Computed values

WC gives CaSn (No. 63) (uniaxial strain ∥ [001]: +2%, transverse dimensions constant) a density of states within about 0.2 eV of the Fermi energy of 0.493 states/eV per atom, an energy relative to the unstrained structure of 2.963 meV/atom and a tension-positive uniaxial stress of 1.483 GPa.
r²SCAN predicts that Au2AgInSn4 (P2/m) (on the lattice of Au2CuInSn4) has a density of states within about 0.2 eV of the Fermi energy of 0.399 states/eV per atom.